gallium telluride (GaTe), 2D sheet / PBE+D3(BJ) (remark: without LO-TO splitting) / highest optical phonon frequency at Γ 287 cm-1
rock-salt LuBi in Fm-3m, +1.6% uniaxial strain along [111] / WC / V/N 29.1 Å3/atom